[vdW-DF-cx] NiSnBi, film with its surfaces parallel to the (11-20) planes, ~8 Å thick, indexed on the ordered crystal's axes, outermost Sn replaced by In: electron work function = 4.25 eV
[PET-MAD-S 1.6 (machine-learned potential)] Cd2SnSiP4 [#40]: formation energy = -0.19 eV/atom
[DFT-HSE06] Y3Zn2Si4 [C2/m], (110) surface, 11.3 Å film (remark: doubtful: it includes the strain energy of another functional's geometry): surface energy γ = 1.27 J/m^2
[DFT-HSE06] Ti2InGa [#123], (110) face, thickness t = 8.1 Å: mean density of states in a window of roughly ±0.2 eV centred on EF = 0.657 states/eV per atom
[DFT-r2SCAN] FeBiO4 [#65], neutral Bi_Fe defect, relative to the pure elements, supercell of 24 atoms: E_f = 1.69 eV
[DFT-PBEsol] TiNi8 [I4/mmm], (110) surface, 15.8 Å film: net spin moment = 0.24 μ_B/atom
[PBEsol+DMFT] wolframite-type ScNbO4 [P2/c]: largest paramagnetic-state d-shell local moment at long times = 0.068 μ_B, largest equal-time local magnetic moment of any d shell = 1.353 μ_B
[rev-vdW-DF2] ZrSi2 [#15]: mean density of states in a window of roughly ±0.4 eV centred on EF = 0.279 states/eV per atom
[DFT-PBEsol] GeSiN2O [#9]: threshold energy for strong absorption (10 per micrometer) = 5.161 eV, R at 589 nm = 11.19 %, n(589 nm) = 2.006, 589 nm extinction coefficient = 0.000, n(193 nm) = 2.324, 193 nm extinction coefficient = 0.622
[r2SCAN+SOC] TaWMo2P4 [P3m1], (11-20) surface, 6.4 Å film: mean density of states in a window of roughly ±0.2 eV centred on EF = 0.763 states/eV per atom
[DFT-HSE06] Mg2Ni3In3 [#193], neutral H_i defect, relative to the pure elements, supercell of 32 atoms (remark: doubtful: it includes the strain energy of another functional's geometry): E_f = -0.10 eV
[r2SCAN+rVV10] VMnRuCo [#216]: net spin moment = 1.24 μ_B/atom